First-principles data

| compound | symmetry | theory | bulk modulus [GPa] |
|---|---|---|---|
| Ge2Sn2S3Se | Cm | PBEsol | 48 |
| MgScYAl | F-43m | r2SCAN | 62 |
| Lu₃InC₆N₁₂ | R3, #146 | PBEsol | 83 |
| SnGe₂Se₆ | C2/m, #12 | rVV10 | 36 |